Calculated properties

We ran r2SCAN on a Bᵢ⁰ center in hexagonal SrNi₃Si₂ [P6₃/mmc] (calculated in a cell of 36 atoms) and found that its largest shift of a host atom is 0.558 Å.

We ran r2SCAN on a (11-20) slab of rhombohedral CsICl₆ [R-3m] (20.0 Å slab) and found that its ionization energy is 7.47 eV.

When rhombohedral NiSeS [R-3m] is calculated with r²SCAN+D3(BJ) (remark: doubtful), the lattice constant c is 29.11 Å and the mean spacing of the layers is 9.702 Å.

When a (001) slab of orthorhombic LaRhSi₂ [Cmcm] (4.2 Å slab) is calculated with rev-vdW-DF2, the density of states within about 0.2 eV of the Fermi level is 0.848 states/eV per atom.

When a (101) slab of tetragonal Ba₃Mg₂Zn [P4/mmm] (11.7 Å slab) is calculated with r²SCAN+SOC, the density of states within about 0.2 eV of the Fermi level is 1.016 states/eV per atom.

When monoclinic ZrNi₂Al₅ [C2/m] is calculated with OFR2, the density of states within about 0.4 eV of the Fermi level is 0.306 states/eV per atom.

When a (001) slab of tetragonal Ag₈Al [I4/mmm] (8.1 Å slab) is calculated with r2SCAN, the mean distance to the nearest neighbour is 2.811 Å, the distance between the film's outermost nuclei is 6.106 Å and the shortest distance between two atoms is 2.800 Å.

We ran N12 on a (100) slab of orthorhombic Cu₂GeS₃ [Imm2] (9.4 Å slab) (remark: doubtful: it includes the strain energy of another functional's geometry) and found that its surface energy is 0.26 J/m2.

When a Ge_In center in orthorhombic Pt₈In₂P [Cmmm] (1 out of 6) is calculated with r2SCAN, the substitution energy is 0.95 eV.

We ran LDA on a La_Ca⁰ center (next to 12 Ca) in rhombohedral Ca₃La₂ [R-3m] (calculated in a cell of 35 atoms) and found that its density of states within about 0.4 eV of the Fermi level is 1.408 states/eV per atom.

When tetragonal AlAsS₄ [I-4] is calculated with MVS (remark: doubtful), the hole mass (harmonic mean over directions) is 1.402 m_e.

When a (10-10) slab of hexagonal PdAg₃ [P6₃/mmc] (9.8 Å slab) is calculated with HSE06, the theoretical band gap is 0.00 eV.

When a (11-20) slab of rhombohedral Ti₂Ru₃Sb₂ [R3m] (4.4 Å slab) is calculated with r2SCAN, the electron affinity is 4.01 eV.

When monoclinic Sn₄PtS₉Se [Cm] is calculated with r²SCAN+D3(BJ), the energy of formation is -0.58 eV/atom.

When a Sᵢ⁰ center in orthorhombic Cs₂CdS₂ [Ibam] (50-atom simulation cell, with respect to the elemental phases) is calculated with LDA (remark: doubtful: it includes the strain energy of another functional's geometry), the defect formation energy is -0.22 eV.

When a v_Nb⁰ center in tetragonal Nb₂Cr [I4/mmm] (27-atom cell, Nb-rich growth conditions) is calculated with HSE06 (remark: doubtful: it includes the strain energy of another functional's geometry), the defect formation energy is 4.24 eV.

When a Sb_S center (4-fold site) in monoclinic Ba₂Cu₃VS₆ [C2/c] (1 out of 12) is calculated with MACE-MPA-0 (machine-learned potential), the substitution energy is 1.76 eV.

When a Ga_Be center in cubic Be₃ZnTe₄ [P-43m] (1 out of 12) is calculated with SOGGA (remark: doubtful: it includes the strain energy of another functional's geometry), the substitution energy is 1.24 eV.

When a Ta_Nb center (site 2 of 3) in monoclinic Nb₃WSeTe₇ [Cm] (1 out of 9) is calculated with optB88-vdW (remark: doubtful: it includes the strain energy of another functional's geometry), the substitution energy is 0.33 eV.

When a Cd_Ag center (site 2 of 2) in orthorhombic Ag₃NbSe₂Te₂ [Cmm2] (1 out of 12) is calculated with r2SCAN, the substitution energy is 0.27 eV.

When a (100) slab of monoclinic PdAu₂Zn₆ [C2/m] (4.2 Å slab) is calculated with r2SCAN, the mean distance to the nearest neighbour is 2.656 Å, the distance between the film's outermost nuclei is 2.866 Å and the shortest distance between two atoms is 2.598 Å.

We ran PBEsol on a neutral C vacancy (site 1 of 6) in SnSi5C6 [Cm] (36-atom cell) and found that its theoretical gap between filled and empty levels is 0.172 eV.

When a Bi_Sb center (4-fold site) in orthorhombic Sr₂PdCu₄Sb₃ [C222] (1 out of 9) is calculated with r2SCAN, the lattice constant a is 6.250 Å, the lattice constant b is 6.276 Å, the lattice constant c is 10.79 Å, the mean distance from the doped site to its 4 nearest neighbours is 2.678 Å and the change in volume per atom is 0.755 %.

When a Clᵢ⁰ center in rhombohedral Na₃LuCl₆ [R-3] (calculated in a cell of 30 atoms) is calculated with r²SCAN50 (remark: doubtful: the cells may differ in a second way, such as a distortion that only some of them made, so their differences needn't come from the stated change), the theoretical widest gap near the Fermi level is 5.554 eV and the theoretical gap between filled and empty levels is 5.554 eV.

We ran PBEsol on monoclinic Sb₄As₂Se₂S [C2/m] and found that its mean distance from Se to its 5 nearest neighbours is 2.974 Å and its mean distance from S to its 5 nearest neighbours is 2.869 Å.

When a neutral Rh vacancy in RhCoAl2 [Fm-3m] (32-atom cell) is calculated with MS-B86bl, the density of states within about 0.4 eV of the Fermi level is 0.305 states/eV per atom.

When rhombohedral In₄GaAsSb₄ [R3m] is calculated with PBEsol, the bulk modulus is 46 GPa.

We ran r2SCAN on a (001) film of Y3Cu2Zn4 (about 8 Å thick (on the ordered crystal's own axes)) and found that its density of states within about 0.2 eV of the Fermi level is 0.922 states/eV per atom.

When a (100) slab of tetragonal Sc₄Ru₃Fe [I4/mmm] (11.2 Å slab) is calculated with HSE06, the net moment is 0.43 μB/atom.

When Fe substituting for Pt (13-fold site) in Mg5Pt6Al [Immm] (1 in 12) is calculated with PBEsol+DMFT, the largest lasting moment of a d shell in the paramagnet is 2.169 μB and the largest instantaneous moment of a d shell is 2.411 μB.

We ran LDA on triclinic Ga₂Al₂Te₃Se₃ [P1] (remark: doubtful: it includes the strain energy of another functional's geometry) and found that its energy of mixing from GaAlTe3 and GaAlSe3 in the Cc structure is 20.34 meV/atom.

We ran r2SCAN on Au substituting for Nb in AlB2-type NbB2 [P6/mmm] (1 in 8) (remark: doubtful: two programs disagree under PBEsol) and found that its substitution energy is 5.70 eV.